First-principles data

formula & system & functional & remark & polar displacement of the metals along the armchair axis at s = 1.43 Å [Å] & polar displacement of the metals along the armchair axis at s = 1.64 Å [Å] & polar displacement of the metals along the armchair axis at s = 1.84 Å [Å] \\
\hline
an SnS-type monolayer of SiGeSeTe (Si and Se above, Ge and Te below) & uniform polarization reversal at fixed lattice, s is the path length over all atoms & r2SCAN+rVV10 & not checked against measurements & -0.39 & -0.49 & -0.57 \\